Simulation summary

formula	symmetry	system	method	atomic volume [A^3/atom]
Ta7Ni	Im-3m	biaxially strained by +0.75% in the (110) plane	DFT-r2SCAN	17.2
Cd5HgSTe5	Pmm2	-	PET-OMat-S (machine-learned potential)	34.6
AuScSe2	P3m1	-	DFT-PBEsol	22.9
Hf3ScAs2	P-4m2	-	DFT-r2SCAN	18.8